Calculations on the Sn(Si)-O(i) associate in quartz (silicon dioxide) (space group P3221, #154) (charge +2, spin 1, about C1 symmetry, nucleus: Si with 4 O at 1.56 to 1.92 Å, 2.77 Å from the atom with the most spin) with r2SCAN on HSE06 geometries (remark: the isotropic part lacks core polarization) yield a Si-29 contact hyperfine constant of -10.1 MHz and a ²⁹Si dipolar hyperfine coupling T (A∥ = a_iso + 2T) of -2.62 MHz.
Calculations on interstitial O next to interstitial O in 4H-SiC (space group P63mc) (4H polytype, charge +1, spin 1/2, about Cs symmetry, nucleus: Si with 2 O at 1.58 to 1.70 Å and 2 C at 1.78 Å, 2.61 Å from the atom with the most spin) with DD-PBE0 on HSE06 geometries (remark: this charge is never the stable one; the isotropic part lacks core polarization) yield a Si-29 contact hyperfine constant of -19.1 MHz and a ²⁹Si dipolar hyperfine coupling T (A∥ = a_iso + 2T) of -5.46 MHz.
Calculations on Au on Si's site next to interstitial F in diamond cubic Si (space group Fd-3m) (charge -1, spin 1/2, about Cs symmetry, nucleus: Si with 3 Si at 2.32 to 2.36 Å and 1 Au at 2.43 Å, with the most spin) with PBEsol on HSE06 geometries (remark: a mean over unlike nuclei or directions; sensitive to the k-mesh; the isotropic part lacks core polarization) yield a Si-29 contact hyperfine constant of -111 MHz and a ²⁹Si dipolar hyperfine coupling T (A∥ = a_iso + 2T) of -20.9 MHz.
With r2SCAN on HSE06 geometries, we obtain for a vacancy of Si in HfSiO4 (space group I41/amd) (charge -3, spin 1/2, about Cs symmetry, nucleus: Si with 4 O at 1.62 to 1.63 Å, 3.73 Å from the atom with the most spin) (remark: this charge is never the stable one; the isotropic part lacks core polarization) a Si-29 contact hyperfine constant of -28.0 MHz and a ²⁹Si dipolar hyperfine coupling T (A∥ = a_iso + 2T) of -2.96 MHz.
Calculations on C on N's site next to interstitial H in β-Si3N4 (space group P63/m) (charge -1, spin 1/2, on the N site with 3 Si at a mean 1.74 Å, about Cs symmetry, nucleus: Si with 4 N at 1.73 to 1.84 Å, with the most spin, mean of 2 alike) with DD-PBE0 on HSE06 geometries (remark: this charge is never the stable one; the isotropic part lacks core polarization) yield a Si-29 contact hyperfine constant of -50.5 MHz and a ²⁹Si dipolar hyperfine coupling T (A∥ = a_iso + 2T) of -20.6 MHz.
Calculations on the H(i)-H(i) associate in sinoite (disilicon dinitride oxide) (charge +1, spin 1/2, about C1 symmetry, nucleus: Si with 1 O at 1.62 Å and 3 N at 1.72 to 1.73 Å, 2.72 Å from the atom with the most spin) with DD-PBE0 on HSE06 geometries (remark: this charge is never the stable one; the isotropic part lacks core polarization) yield a Si-29 contact hyperfine constant of -1.23 MHz and a ²⁹Si dipolar hyperfine coupling T (A∥ = a_iso + 2T) of -0.60 MHz.